At the HSE06 ΔSCF on r2SCAN+rVV10 geometries level, a surface Hf atom (bonded to 6 O, and to O of the adsorbate; 1.6 Å below the adsorbate-free surface's top heavy atom) beside intact adsorbed benzaldehyde on hydroxylated m-HfO2(-111) slab with 2.3 singly coordinated and 2.3 bridge-bonded OH groups per nm² of surface (θ = 0.76 nm⁻²) (remark: its lab check passed, but had no case like this; its calibration, in a metal, may not carry over; less sure for a transition metal in a compound) shows a core-level Hf 4f7/2 binding energy (from the vacuum level of the adsorbate-free surface, calibrated to one measured line) of 21.65 eV.
According to r2SCAN+rVV10, the reaction O-H* + SiH3Cl → O-SiH3* + HCl on model SiOCH: methylated a-SiO2, 2.8 Si-CH3 nm⁻², 1.4 OH nm⁻² (surface cell area 1.45 nm²) (remark: one patch of a glass that a learned potential made; the slab may have a lower form) has a length of the new Si-O bond in the product of 1.64 Å.
At the PBEsol + Landauer transport level, the Σ11 (441)/(-2-25)[1-10] asymmetric tilt grain boundary in fcc Au (remark: the same calculation in r2SCAN missed its lab check; a lower structure may exist; may depend on the cell's size) shows a specific resistance of 0.207 fΩ m², a mean electron reflection probability (incident from the (441) grain) of 16.4 %, a mean electron reflection probability (incident from the (-2-25) grain) of 14.6 % and a Landauer conductance per area of 0.7456 ×10¹⁵ S/m².
According to HSE06 on r2SCAN geometries, an extra Cu atom in amorphous GeSe2 (Fermi level at mid-gap) (remark: not checked against measurements; a learned potential made the glass; no lower charge was tried; the guest binds to a flaw of the glass in some cells) has a most stable charge state of -1 e.
According to ωB97M-V//ωB97X-D3(BJ), the gas-phase dissociative electron attachment e⁻ + RuOI2 → RuOI⁻ + I (remark: not checked against measurements; unsure, as CCSD(T) disagrees; a ground state's spin is unsure) has a thermochemical threshold energy at 0 K of -0.41 eV.
At the DFT-LDA level, RP-phase Ba2TiO4 ((001) film at +2% biaxial strain, space group Cmcm) (remark: not checked against measurements) shows a strain energy relative to the stress-free cell of 48.5 meV per formula unit and a mean in-plane stress (positive if tensile) of 3.3 GPa.
At the ωB97X-D3(BJ) level, gaseous AlCp⁺ (doublet, cation of: (cyclopentadienyl)aluminium) shows a Hirshfeld charge on the Al atom of 0.67 e, a Hirshfeld charge on the cyclopentadienyl ligand of 0.33 e, a Hirshfeld spin population on the Al atom of 0.85 and a Hirshfeld spin population on the cyclopentadienyl ligand of 0.14.
At the transition-state theory on r2SCAN+rVV10 level, the reaction RuO4 → RuO4* (in which the surface's Si-N bond parts) at a full inhibitor layer of methanesulfonic acid (bound by MeSO3H + NH2* → CH3SO3* + NH3; 3.4 per nm²) on amorphous Si3N4 film surface with NH2 and NH site densities of 4.3 and 4.3 nm⁻², respectively (in-plane cell area 1.16 nm², pressure of the gas 10 Pa) (remark: not checked against measurements; a structure isn't fully relaxed; from a constrained structure, not a true saddle; its edge-sharing tetrahedra may be unusually reactive; its electronic state is in doubt; one patch of a glass that a learned potential made; other bonds change too; the slab has a lower form; with estimated vibrations) shows a log10 of the prefactor of the reaction from the adsorbed state in s⁻¹ (250 °C) of 12.3 and a log10 of the rate constant of the reaction from the adsorbed state in s⁻¹ (250 °C) of -41.4.
According to PBE0-D3(BJ)//ωB97X-D3(BJ), the gas-phase dissociative ionization e⁻ + GeH(OMe) → GeH⁺ + OCH3 + 2 e⁻ (remark: not checked against measurements) has a thermochemical threshold energy at 0 K of 11.45 eV.
According to LAK + defect scattering theory, Sb on Al's site in Al (Fm-3m) has a residual resistivity in the dilute limit of 1.14 μΩ cm per at.%.
At the ωB97X-D3(BJ) level, gaseous Se(OMe)2⁻ (doublet, anion of: dimethoxoselenium) shows a Se-O distance (center to ligand) of 1.989 Å and a O-Se-O angle of 163 degrees.
According to r²SCAN, decohesion between adjacent (210) planes in AlRu (Pm-3m) (cleaved between atomic layers 0.67 Å apart, one surface Ru-terminated and the other Al-terminated) (remark: r2SCAN probably overstates the clean faces' magnetism) has a largest atomic magnetic moment (rigidly separated, far apart) of 0.98 μB.
According to HSE, tin at the gallium position neighboring a vacancy on the gallium sublattice (Sn_Ga–V_Ga) in ZnGaInO4 (P2/m) (ordered cation sublattice, most stable configuration taken separately for each charge state) (remark: not checked against measurements) has a relaxation volume (charge -2, Fermi level at the valence band top) of 12.2 Å³, a relaxation volume (charge -2, Fermi level at the conduction band bottom) of 4.8 Å³, a slope of the formation energy with tensile biaxial strain in the (001) plane (charge -2, Fermi level at the valence band top) of -248 meV/% and a slope of the formation energy with tensile strain under uniaxial stress along [100] (charge -2, Fermi level at the valence band top) of -40 meV/%.
At the optB88-vdW//rev-vdW-DF2 level, the reaction SiH2Cl2* → SiHCl2* + H* on Si-terminated CoSi2(111) precovered with 6.3 CH2CHCH2 per nm² (supercell area of 1.12 nm²) (remark: the same calculation in rev-vdW-DF2 missed its lab check on clean surfaces' barriers; the surface itself rearranges; the search may have missed a lower arrangement of the layer; the barrier may be too low, as DFT didn't follow the whole path; a lower path may have been missed) shows an activation barrier from the adsorbed reactant of 2.04 eV and an energy of the transition state relative to the gas-phase reactant of 1.47 eV.
At the PBE0-D3(BJ) level, the gas-phase reaction InI → In + I (remark: not checked against measurements; spin-orbit coupling is treated only roughly) shows a bond dissociation enthalpy at 298 K of 309.9 kJ/mol and a reaction entropy at 298 K and 1 bar of 87 J/(mol K).
According to RPBE, a single Cu adatom on Mo(110) with Cr in a quarter of its top layer (remark: the same calculation in r2SCAN+rVV10 missed its lab check on metal adatoms; the added element's arrangement is assumed) has an adsorption energy from the free atom (negative if bound) of -3.014 eV.
According to r²SCAN, silicon (space group Fd-3m) substitutionally doped with carbon to 7.7×10²⁰ atoms/cm³ (1.56 atomic percent) (neutral dopants arranged periodically, fixed undoped r2SCAN cell, without spin-orbit interaction) (remark: not checked against measurements) has a shift of the valence band edge on doping (aligned at the host's cores) of 0.002 eV, a spectral weight kept by the valence band edge of 96 %, a share of the valence band edge on C of 1.4 %, a shift of the conduction band edge on doping (aligned at the host's cores) of -0.003 eV, a spectral weight kept by the conduction band edge of 93 % and a share of the conduction band edge on C of 2.1 %.
According to HSE06 on r2SCAN geometries, an O atom (bonded to 4 Zn; 3.59 Å from the defect) at an O vacancy holding two H (charge +2; as one H on metal and a hydroxyl; the missing O was bonded to 1 In and 3 Zn; nearest metals Zn at 1.9 Å, Zn at 2.2 Å, In at 2.3 Å, Zn at 2.8 Å and Zn at 3.1 Å) in amorphous In-Zn oxide (In:Zn = 1:5) (remark: such values missed their lab check; a learned potential made the glass) has a quadrupole coupling C_Q of ¹⁷O of -2.44 MHz.
According to scalar-relativistic CCSD(T), a free pair of neutral beryllium and nitrogen atoms (lowest electronic state found, head-on collision, vs. center-of-mass energy) (remark: not checked against measurements) has a distance of closest approach (at 1 eV) of 1.166 Å, a distance of closest approach (at 3 eV) of 1.072 Å, a distance of closest approach (at 10 eV) of 0.924 Å, a distance of closest approach (at 30 eV) of 0.738 Å, a distance of closest approach (at 100 eV) of 0.4751 Å and a distance of closest approach (at 300 eV) of 0.3053 Å.
At the r2SCAN+rVV10 level, the reaction Ta-N + HF → Ta-F + H-N of one molecule with one Ta-N bond in amorphous Ta3N5 (at one 1.91 Å bond picked as typical, with the attacked Ta bonded to 5 N, and the leaving N to 3 Ta at angles of 118° and 127° to the bond) (remark: this method missed its lab check on reaction energies; a learned potential made the glass; other bonds change too; the search is unsure in glasses with a metal; the molecule splits at another bond first; the attacked bond doesn't fully break) shows a reaction energy (from the free gas and the empty glass, negative if favourable) of -0.26 eV.
According to HISS, interstitial yttrium (Y_i) in diamond cubic Si (Fd-3m) (total magnetic moment 0 μB for q = +3 and 1 μB for q = +2) has a mass-weighted displacement ΔQ between the charge states (+3/+2) of 0.79 amu^½ Å and a largest displacement of an atom between the charge states (+3/+2) of 0.04 Å.
According to rev-vdW-DF2, the reaction RuO(tmm)* → Ru(tmm)* + O* on Ru(10-15) (tmm: trimethylenemethane) (remark: this method puts whole depositions too far uphill) has a reaction energy (each species adsorbed separately) of -0.03 eV.
At the GGA-PBEsol level, a single Ru adatom at an A step (with a square microfacet) of Rh(111) (remark: the same calculation in r2SCAN+rVV10 missed its lab check on barriers; functionals disagree on its spin) shows a hopping barrier on the upper terrace of 0.283 eV, a hopping barrier along the step's foot of 0.884 eV, a barrier for descending the step by a hop, from its upper edge of 0.851 eV, a Ehrlich-Schwoebel barrier by a hop (descent saddle less terrace saddle) of 0.598 eV, a barrier for descending the step by exchange, from its upper edge of 0.264 eV and a Ehrlich-Schwoebel barrier by exchange (descent saddle less terrace saddle) of 0.010 eV.
At the rev-vdW-DF2//r2SCAN+rVV10 level, the reaction Sn* + 4 F* + 2 SiCl4(g) → Sn vacancy + SnF2Cl2(g) + 2 SiFCl3(g) at a top Sn atom (originally bonded to 5 O and 1 F) on fluorinated (110) surface of rutile SnO2 bearing 9.3 F atoms per nm² (1.29 nm² supercell) (remark: r2SCAN+rVV10 missed its lab check on which materials etch; sensitive to the slab's thickness) shows an overall reaction energy per atom removed of 2.94 eV.